LDA gives Ca₂Sn₃Al [Cm] (on the lattice of Ca2Ga3Al) a density of states within about 0.2 eV of the Fermi level of 0.414 states/eV per atom.
rVV10 gives VMoN [P4/nmm] a density of states within about 0.2 eV of the Fermi level of 0.615 states/eV per atom.
r²SCAN gives MoPtGe [P2₁/m] a density of states within about 0.2 eV of the Fermi level of 0.613 states/eV per atom, a shear modulus (Hill average) of 53.57 GPa, a Young's modulus (Hill average) of 147.8 GPa, a Poisson's ratio (Hill average) of 0.380, a longitudinal speed of sound in a polycrystal of 4.601 km/s and a transverse speed of sound in a polycrystal of 2.027 km/s.
HSE06 gives iron monosilicide [Pm3̄m] (-1% biaxial strain in the (111) plane) a density of states within about 0.2 eV of the Fermi level of 0.050 states/eV per atom, an energy relative to the unstrained cell of 2.671 meV/atom and a mean in-plane stress, positive in tension of -4.494 GPa.
PBEsol+SOC predicts that CoCu₅ [Cmmm] has a density of states within about 0.2 eV of the Fermi level of 0.848 states/eV per atom, a largest spin moment on one atom of 1.302 μB and a largest orbital moment on one atom, in size of 0.157 μB.
TASK gives ordered InAs₀.₂₅Sb₀.₇₅ [R3m] a density of states within about 0.2 eV of the Fermi level of 0.022 states/eV per atom.
r²SCAN gives WTiRh₆ [P6̄m2] a density of states within about 0.2 eV of the Fermi level of 0.666 states/eV per atom.
PBEsol predicts that ruthenium monoboride [P6₃/mmc] has a density of states within about 0.2 eV of the Fermi level of 0.778 states/eV per atom and a mean Fermi velocity of 3.823 10⁵ m/s.
r²SCAN gives CoPd₇ [Fm3̄m] (remark: doubtful) a density of states within about 0.2 eV of the Fermi level of 0.955 states/eV per atom.
LDA predicts that metallic rhodium [R3̄m] has a density of states within about 0.2 eV of the Fermi level of 1.450 states/eV per atom and a mean Fermi velocity of 4.172 10⁵ m/s.
r²SCAN predicts that VRh3 [Pm-3m] (+2.4% uniaxial strain along [001], other dimensions held) has a density of states within about 0.2 eV of the Fermi level of 0.579 states/eV per atom, a mean Fermi velocity of 4.940 10⁵ m/s, an energy relative to the unstrained cell of 10.20 meV/atom and a uniaxial stress, positive in tension of 9.939 GPa.
MS2 gives ordered In₀.₅Ga₀.₅Se [R3̄m] a density of states within about 0.2 eV of the Fermi level of 0.203 states/eV per atom and a mean Fermi velocity of 5.557 10⁵ m/s.
rVV10 predicts that CoTeI [Pmmn] (at 2 GPa) has a density of states within about 0.2 eV of the Fermi level of 0.566 states/eV per atom.
rev-vdW-DF2 predicts that TiPtAl [P6₃/mmc] (+2.4% uniaxial strain along [11-20]) has a density of states within about 0.2 eV of the Fermi level of 0.694 states/eV per atom.
PBEsol gives TaAuPtNi [I4̄m2] (on the lattice of TaIrPtNi) a density of states within about 0.2 eV of the Fermi level of 0.840 states/eV per atom, a mean Fermi velocity of 2.281 10⁵ m/s, a largest spin moment on one atom of 0.000 μB, a Drude plasma energy (mean over directions) of 3.192 eV, a Drude plasma energy (in the basal plane) of 3.370 eV and a Drude plasma energy (along c) of 2.803 eV.
r2SCAN+SOC gives NbMo2C2 [R-3m] a density of states within about 0.2 eV of the Fermi level of 0.496 states/eV per atom.
WC gives D022 NbPd₃ [I4/mmm] (-0.5% biaxial strain in the (110) plane) a density of states within about 0.2 eV of the Fermi level of 0.478 states/eV per atom and a mean Fermi velocity of 4.512 10⁵ m/s.
LAK predicts that Ta2V2GeSi [P4mm] has a density of states within about 0.2 eV of the Fermi level of 0.532 states/eV per atom.
BEEF-vdW gives SrInGa [P3m1] a density of states within about 0.2 eV of the Fermi level of 0.592 states/eV per atom and a mean Fermi velocity of 4.909 10⁵ m/s.
optB88-vdW predicts that Zr6CuSi2 [P-62m] has a density of states within about 0.2 eV of the Fermi level of 1.131 states/eV per atom.
LDA (VWN) gives B1 niobium(IV) carbide a density of states within about 0.2 eV of the Fermi level of 0.370 states/eV per atom and a mean Fermi velocity of 8.001 10⁵ m/s.
r²SCAN predicts that TiV₃ [Cmcm] has a density of states within about 0.2 eV of the Fermi level of 1.545 states/eV per atom.
AM05 gives L11 PtAg a density of states within about 0.2 eV of the Fermi level of 0.407 states/eV per atom and a mean Fermi velocity of 8.360 10⁵ m/s.
r²SCAN predicts that W₂PtPd₃ [Pmm2] (on the lattice of Nb2PtPd3) has a density of states within about 0.2 eV of the Fermi level of 0.556 states/eV per atom.